First-principles data

## wurtzite CdSe (10-10), 7.4 Å film
DFT-PBEsol results
calculated minimum direct energy gap: 1.321 eV
lab value: bulk CdSe (hexagonal, P63mc): band gap = 1.74 eV

## PrYH6 [P4/mmm]
DFT-PBE results
net magnetic moment μ: 0.26 μ_B/atom

## orthorhombic ordered Sn0.1875Si0.1875Ge0.625 [Imm2, no. 44]
DFT-PBE results
lattice parameter along the a axis: 8.332 Å
unit-cell parameter b: 8.334 Å
c: 11.70 Å

## Ca4Sb2Se [P-6m2], Sn substituting for Sb, 12.5% Sn
HSE06@PBE results
remark: doubtful
calculated largest energy gap near the Fermi level: 0.757 eV

## InBi, (100)-cut slab, about 12 Å thick
DFT-PBEsol results
workfunction: 4.15 eV

## orthorhombic In3NAs2 (100) [Imm2, no. 44], 4.0 Å film
DFT-PBE results
calculated minimum direct energy gap: 1.761 eV

## orthorhombic RuB2 (100) [Pmmn, no. 59], 11.4 Å film
PET-OMat-S (machine-learned potential) results
surface formation energy: 2.38 J m-2

## Sc2GaAlO6 [R3]
DFT-PBE results
density: 4.466 g/cm^3
average nearest-neighbor distance: 1.952 Å
lattice parameter along the a axis: 5.162 Å
c: 13.66 Å
mean Sc–neighbor distance (6 nearest neighbors): 2.131 Å
mean Ga–neighbor distance (6 nearest neighbors): 2.043 Å

## TaNbP2 [Pc]
DFT (r2SCAN) results
mixing energy relative to NbP and TaP in the I41md structure: -1.637 meV per atom

## tetragonal Cu2S (001) [P4_32_12, no. 96], 7.8 Å film
DFT (r2SCAN) results
surface formation energy: 0.54 J m-2

## cubic ordered Mg0.25Zn0.75S [P-43m, no. 215]
DFT-PBE results
volume: 20.9 Å³ per atom

## rhombohedral ScInO3 [R3c, no. 161], neutral Cu interstitial, 40-atom cell, from the pure elements
MACE-MPA-0 (machine-learned potential) results
E_form: 2.89 eV

## trigonal InGaNAs [P3m1, no. 156]
PBE+D3 results
remark: doubtful
avg. Fermi velocity vF: 3.332 10⁵ m/s

## heazlewoodite (Ni3S2), (0001) face, 11.7 Å film
DFT-PBEsol results
surface formation energy: 1.55 J m-2

## rhombohedral In5PAsSb3 [R3m, no. 160]
MACE-MPA-0 (machine-learned potential) results
remark: without LO-TO splitting
top zone-centre optical mode: 280 cm-1

## orthorhombic FeAs2 [Pnnm, no. 58], neutral Fe-site vacancy, 24-atom cell, As-rich
DFT (LDA) results
remark: doubtful: it includes the strain energy of another functional's geometry
E_form: 1.40 eV

## romarchite (SnO)
optB86b-vdW results
N(E) within ~0.2 eV of EF: 0.031 states/eV per atom

## rock-salt CaO (001) [Fm-3m, no. 225], 9.6 Å film
DFT-PBEsol results
calculated minimum direct energy gap: 2.994 eV
lab value: bulk CaO (NaCl structure, Fm-3m): smallest direct gap = 6.88 eV (2 K, at X)

## baddeleyite-type TiO2 (001), 5.0 Å film
DFT-PBE results
electron affinity χ: 4.59 eV
lab value: TiO2 (rutile, P42/mnm): electron affinity = 3.9 eV (approximate)

## orthorhombic PtNiGeSi (010) [Pmn2_1, no. 31], 10.8 Å film
WC results
workfunction: 4.64 eV

## trigonal Pb3HfZrTiO9 [P3m1, no. 156]
DFT-PBE results
remark: doubtful: it includes the strain energy of another functional's geometry
ΔEf: -2.40 eV per atom

## cubic Li2O (110) [Fm-3m, no. 225], 11.5 Å film
DFT-PBE results
average nearest-neighbor distance: 1.967 Å
slab thickness d between the centres of the outermost atoms: 9.757 Å
shortest interatomic contact: 1.927 Å

## hexagonal ZrN (10-10) [P6_3/mmc, no. 194], 5.5 Å film
DFT (LDA) results
remark: doubtful: it includes the strain energy of another functional's geometry
surface formation energy: 2.44 J m-2

## orthorhombic SnGeSSe [Pmc2_1, no. 26]
HSE06@PBE results
calculated minimum direct energy gap: 1.371 eV

## monoclinic Y2InCu3O6 [C2/m, no. 12]
DFT-PBEsol results
effective mass of electrons: 0.74 m0

## rhombohedral LuBiAl2O6 [R3, no. 146]
DFT-PBE results
effective mass of electrons: 0.46 m0

## monoclinic MgCdZn6O8 [Cm, no. 8]
HSEsol results
calculated E_gap: 2.38 eV

## SiTe2, isolated sheet
vdW-DF-C09 results
remark: doubtful
N(E) within ~0.4 eV of EF: 0.468 states/eV per atom

## tetragonal HfWTe8 (100) [P422, no. 89], 19.4 Å film
DFT-PBEsol results
surface formation energy: 0.22 J m-2

## rhombohedral ordered AlSe0.5S0.5 [R3m, no. 160]
PBEsol+D3 results
ΔEf: -0.78 eV per atom

## orthorhombic RuNiSi2 (100) [Pmn2_1, no. 31], 7.5 Å film
DFT (r2SCAN) results
workfunction: 4.67 eV

## W2Mo2Te5SSe2 [Cm], neutral Te vacancy (site 5 of 5), 24-atom cell, from the pure elements
rVV10 results
E_form: 2.11 eV